First-principles data

compound; symmetry; theory; Al 3p electron count per atom (filled states); centroid of the occupied Al 3p PDOS (E_F = 0) [eV]
SrAu4GaAl8; P4mm; r²SCAN; 2.2; -3.74